amorphous InGaZnO4 of low density (5.53 g/cm³), Ga atom (neighbours O at 1.80, 1.82 and 1.86 Å; H at 1.69 Å; nearest metal Ga at 3.15 Å; 1.69 Å from the defect) at an O vacancy holding one H (charge -1; as H on metal; the missing O was bonded to 3 In and 1 Ga; nearest metals Zn at 1.4 Å, In at 1.8 Å, In at 2.3 Å, Ga at 3.0 Å and Ga at 3.5 Å); r²SCAN (remark: such values missed their lab check; a learned potential made the glass; metals trap two of the electrons, and in HSE06 such forms are almost never as stable as charge +1; includes a lasting rearrangement of the glass); C_Q (e²qQ/h) of ⁷¹Ga: -20.3 MHz; ηQ: 0.76
Si on Mo's site in a stack of amorphous Al2O3 between Mo(110) electrodes with 6.2 more O per nm², in the electrode's outer plane at interface 1, at a site bonded to 6 Mo + 3 O, 8.9×10¹³ per cm²; GGA-PBEsol (remark: one site in one model; only its sign was checked against measurements); Δφbn (positive if EWF rises): 0.22 eV
unsupported (010) nanosheet comprising 6 cationic layers of orthorhombic Pca21-Hf0.5Zr0.5O2, bare faces, alternately stacked Hf and Zr planes, polar direction parallel to c; r2SCAN+rVV10 (remark: not checked against measurements); average bond length d_avg in cation layer 1 from the surface (mean of both sides of the slab): 2.080 Å; average bond length d_avg in cation layer 2 from the surface (mean of both sides of the slab): 2.137 Å; average bond length d_avg in cation layer 3 from the surface (mean of both sides of the slab): 2.144 Å
CH3C(N)CH2O* → CH3C(N)CHO* + H* on Cu(111); harmonic transition-state theory on r2SCAN+rVV10//rev-vdW-DF2 (remark: the same calculation in rev-vdW-DF2 missed its lab check on barriers); 200 °C forward rate constant, log10(k/s⁻¹): 4.0; 300 °C forward rate constant, log10(k/s⁻¹): 5.5; 400 °C forward rate constant, log10(k/s⁻¹): 6.6; log₁₀(k_−1/s⁻¹), reverse step, per site with θ = 1 for each reacting adsorbate, T = 300 °C: 6.4
threefold-coordinated Si atom bonded to two Si and one O, close to the interface of HfO2/SiO2 on Si(001), 0.6 Å into the Si from interface 1, the upper (001) face of Si against SiO2, total charge 0, reaction: Si• + H2S → Si-SH + H; RPBE (remark: one path at one site in one model; the released atom ends up bonded, not free; not checked against measurements); energy of reaction (final minus initial state): -0.96 eV
Y11Ni4In9 (Cmmm), r2SCAN cell and atomic positions, with b > a > c; r2SCAN + Boltzmann transport with a constant mean free path (remark: this method missed its lab check; the mean Hall coefficient's sign depends on the scattering that is assumed; the bands' parts of the mean Hall coefficient nearly cancel, so unequal scattering could change even its sign; so anisotropic that a polycrystal's value can lie far from the mean); ordinary Hall effect (OHE) coefficient in a weak a-axis magnetic field at 295 K (negative for electrons): -4.92 ×10⁻¹⁰ m³/C; ordinary RH at 295 K (H ∥ b, low-field limit, negative if electron-like): -3.82 ×10⁻¹⁰ m³/C; weak-field ordinary Hall constant at 295 K for a c-axis field (positive if hole-like): 19.1 ×10⁻¹⁰ m³/C; low-field ordinary Hall constant at 295 K, averaged over field directions (positive if hole-like): 3.45 ×10⁻¹⁰ m³/C
anatase (TiO2), vanadium atom occupying a titanium lattice site; DD-RSH-CAM (remark: this method missed its lab check on levels); ZPL of the conduction-band-to-defect transition (initial charge state +1): 2.72 eV; lattice reorganization energy λ (e⁻ capture, initial q = +1): 1.07 eV; mean energy of the phonons coupled to electron capture by a center of charge +1: 92 meV; lower bound on the electron–phonon coupling strength (Huang–Rhys S) for electron capture at defect charge +1: 11.6; classical ΔEb for nonradiative electron capture at charge +1: 0.64 eV; emission maximum assuming radiative electron capture by a center of charge +1: 1.65 eV
amorphous oxide with a metal composition of In:Ga:Zn = 2:2:1, O atom (neighbours Ga at 1.91 Å (which has 5 O), Zn at 2.08 Å (4 O), In at 2.16 Å (6 O), In at 2.17 Å (6 O)), non-defective cell, melt-quench realization 7; r²SCAN (remark: not checked against measurements; a learned potential made the glass); O 1s binding energy shift without final-state effects, relative to the O average in the defect-free film: -0.04 eV